Pt3In2 [P63/mmc], (10-10) surface, ending in half a plane of In over 4 Pt | r2SCAN | direction-averaged surface stress (tensile positive) 0.5 N/m
Pb [No. 225], (110)-oriented surface, terminated by half a plane of Pb, with Pb beneath | r2SCAN | direction-averaged surface stress (tensile positive) 0.2 N/m
CuNbTe2 [P21/m], (001) surface, ending in Cu over Te | r2SCAN | direction-averaged surface stress (tensile positive) 0.3 N/m
strontium ruthenium oxide Sr₃RuO₆ [No. 148], (21-34)-oriented surface, Sr-terminated, with SrO₆, Sr and 2 Ru beneath | r2SCAN | direction-averaged surface stress (tensile positive) -0.2 N/m
C₃₀H₂₆Cu₃N₄O₁₀ [No. 2], (01-1)-oriented surface, terminated by H (out of CH), with H (out of CH₂), half a plane of H, C, C (out of CH) and 2 H beneath | r²SCAN+rVV10 | direction-averaged surface stress (tensile positive) 0.1 N/m
α-Co₂Si, (100)-oriented surface, Co-terminated, with Co and Si beneath | r2SCAN | direction-averaged surface stress (tensile positive) -0.6 N/m
Chevrel-phase YMo₆Se₈, (10-11)-oriented surface, terminated by half a plane of Y, with Se beneath | r2SCAN | direction-averaged surface stress (tensile positive) -1.6 N/m
cerium chromium nitride Ce₂CrN₃ [No. 71], (101)-oriented surface, Ce-terminated, with N beneath | r2SCAN | direction-averaged surface stress (tensile positive) -0.4 N/m